Computed values

PET-MAD-S 1.6 (machine-learned potential) gives Ni2B (space group I4/mcm) (+2% biaxial strain in the (001) plane, other dimensions held) (remark: without LO-TO splitting) a highest zone-center phonon frequency of 439 cm⁻¹.

vdW-DF gives BaScAgS2Se (space group Cmcm) a calculated band gap of 1.2 eV.